Computed values

Ga4O (P-43m); MACE-MPA-0 (machine-learned potential) (remark: doubtful: it includes the strain energy of another functional's geometry); formation energy -0.4 eV/atom